Calculated properties

[PBEsol ΔSCF on r2SCAN geometries] m-zirconium(IV) oxide, complex of a chlorine substitutional on oxygen and a fluorine interstitial defect, charge +2, on the O site with 3 Zr at 2.05 to 2.16 Å, atom: F with 3 Zr at 2.21 to 2.38 Å, 5 O at 2.42 to 2.66 Å and 1 Cl at 2.53 Å, part of the defect (remark: such values missed their lab check, which had only other elements): ΔEB(F 1s) relative to F_O (q = +1) = -0.68 eV
[PBEsol ΔSCF on r2SCAN geometries] baddeleyite-type hafnium(IV) oxide, complex of a sulfur substitutional on oxygen and a fluorine interstitial defect, charge +1, on the O site with 3 Hf at 2.04 to 2.14 Å, atom: F with 3 Hf at 2.16 to 2.44 Å, 5 O at 2.36 to 2.75 Å and 1 S at 2.58 Å, part of the defect (remark: such values missed their lab check, which had only other elements): ΔEB(F 1s) relative to F_O (q = +1) = -1.28 eV